Calculated properties

r2SCANh gives NaLiTi2Ir2Sn2 (P-4m2) (remark: doubtful: it includes the strain energy of another functional's geometry) a formation energy referenced to the F-43m phases of LiTiIrSn and NaTiIrSn of 9.173 meV/atom.